Calculated properties

| formula | space group | system | functional | remark | result |
|---|---|---|---|---|---|
| BaSrLi4 | #71 | - | MACE-MPA-0 (machine-learned potential) | - | shear modulus (VRH average) 6.63 GPa; VRH-averaged elastic modulus E 16.80 GPa; Hill-averaged Poisson ratio 0.267; polycrystalline longitudinal sound velocity 3.263 km s⁻¹; polycrystalline shear wave velocity 1.841 km s⁻¹; ΘD (elastic) 185.1 K |
| CeCoIrGe2 | #119 | - | PBEsol | - | total magnetic moment per atom 0.09 μB per atom |
| Na3Au2Br | #123 | - | MACE-MPA-0 (machine-learned potential) | - | softest optical mode frequency at q = 0 (negative if unstable) 32.09 cm⁻¹ |
| rutile SnO2 | #136 | sheared by +1.2% between the [001] and [110] axes | r2SCAN+D3(BJ) | - | ΔE vs. the undeformed cell 0.543 meV atom⁻¹; shear stress component 1.208 GPa |
| NbZrCN | R3m | on the lattice of VZrCN | PBEsol | without LO-TO splitting | highest Γ-point phonon frequency 712 cm⁻¹ |
| NaCdAs | #187 | - | PET-MAD-S 1.6 (machine-learned potential) | - | formation energy from the elements -0.39 eV atom⁻¹ |
| CsAuC2 | #131 | - | PET-MAD-S 1.6 (machine-learned potential) | - | softest optical mode frequency at q = 0 (negative if unstable) 11.32 cm⁻¹ |
| LaSbO4 | #88 | - | rev-vdW-DF2 | - | mean atomic volume 14.4 Å³ per atom |